compound & system & theory & remark & initial-state O 1s core-level binding energy shift relative to the O average in the defect-free film [eV] & O 1s BE shift (initial state only, same atom, defective minus pristine) [eV] \\
\hline
amorphous Ga2O3 & O atom (bonded to 3 Ga; 2.57 Å from the defect) at interstitial H (charge +1; as a hydroxyl; nearest metals Ga at 2.4 Å, Ga at 2.5 Å, Ga at 2.6 Å, Ga at 2.6 Å and Ga at 2.7 Å) & r2SCAN & not checked against measurements; a learned potential made the glass; without the cell's charged background, about 0.2 eV higher per unit of positive charge; with the core hole its sign may differ & 0.43 & 0.16 \\
amorphous oxide with a metal composition of In:Ga:Zn = 4:2:3 & O atom (bonded to 3 In and 1 Zn; 3.89 Å from the defect) at an O vacancy holding one H (charge +1; as H on metal; the missing O was bonded to 3 In and 1 Zn; nearest metals In at 2.1 Å, In at 2.3 Å, Zn at 2.4 Å, In at 2.7 Å and Zn at 3.1 Å) & r2SCAN & not checked against measurements; a learned potential made the glass; without the cell's charged background, about 0.2 eV higher per unit of positive charge; with the core hole its sign may differ & 0.24 & 0.16 \\
amorphous oxide with a metal composition of In:Ga:Zn = 1:1:2 & O atom (bonded to 1 In, 1 Ga and 1 Zn; 3.76 Å from the defect) at interstitial H (charge -1; as a hydroxyl; nearest metals In at 2.5 Å, In at 2.6 Å, In at 2.8 Å, Zn at 2.8 Å and Ga at 3.0 Å) & r2SCAN & not checked against measurements; a learned potential made the glass; metals trap two of the electrons, and in HSE06 such forms are almost never as stable as charge +1; includes a lasting rearrangement of the glass; without the cell's charged background, about 0.2 eV higher per unit of positive charge; with the core hole its sign may differ & -0.34 & 0.09 \\
amorphous oxide with a metal composition of In:Ga:Zn = 10:1:1 & O atom (bonded to 3 In; to 3 In and 1 Zn without the defect; 1.62 Å from the defect) at an O vacancy (charge +2; the missing O was bonded to 3 In; nearest metals In at 2.3 Å, In at 2.3 Å, In at 2.5 Å, In at 3.1 Å and In at 3.2 Å) & r2SCAN & not checked against measurements; a learned potential made the glass; without the cell's charged background, about 0.2 eV higher per unit of positive charge; with the core hole its sign may differ & -0.04 & -0.30 \\
indium gallium oxide (amorphous, 3 In per 1 Ga) & O atom (bonded to 3 In; 1.88 Å from the defect) at interstitial H (charge +1; as a hydroxyl; nearest metals Ga at 2.4 Å, In at 2.5 Å, Ga at 2.5 Å, In at 2.6 Å and In at 3.3 Å) & r2SCAN & not checked against measurements; a learned potential made the glass; without the cell's charged background, about 0.2 eV higher per unit of positive charge; with the core hole its sign may differ & -0.37 & 0.27 \\
amorphous InGaZnO$_4$ quenched at 270 K/ps & O atom (bonded to 1 In and 2 Ga; 3.05 Å from the defect) at interstitial H (charge +1; as a hydroxyl; nearest metals Ga at 2.3 Å, Zn at 2.5 Å, Zn at 2.7 Å, In at 2.8 Å and In at 3.5 Å) & r2SCAN & not checked against measurements; a learned potential made the glass; includes a lasting rearrangement of the glass; without the cell's charged background, about 0.2 eV higher per unit of positive charge; with the core hole its sign may differ & 0.30 & 0.01 \\
gallium zinc oxide (amorphous, 1 Ga per 1 Zn) & O atom (bonded to 1 Ga and 2 Zn; 2.59 Å from the defect) at interstitial H (charge -1; as a hydroxyl; nearest metals Ga at 2.3 Å, Zn at 2.5 Å, Zn at 2.8 Å, Zn at 2.9 Å and Zn at 3.0 Å) & r2SCAN & not checked against measurements; a learned potential made the glass; metals trap two of the electrons, and in HSE06 such forms are almost never as stable as charge +1; includes a lasting rearrangement of the glass; without the cell's charged background, about 0.2 eV higher per unit of positive charge; with the core hole its sign may differ & -0.09 & 0.33 \\
amorphous oxide with a metal composition of In:Ga:Zn = 2:3:1 & O atom (bonded to 3 In; 3.48 Å from the defect) at interstitial H (charge -1; as H on metal; nearest metals Ga at 1.6 Å, In at 2.2 Å, Ga at 3.0 Å, Zn at 3.0 Å and Ga at 3.3 Å) & r2SCAN & not checked against measurements; a learned potential made the glass; usually not the lowest form at this charge; includes a lasting rearrangement of the glass; without the cell's charged background, about 0.2 eV higher per unit of positive charge; with the core hole its sign may differ & -0.87 & -0.14 \\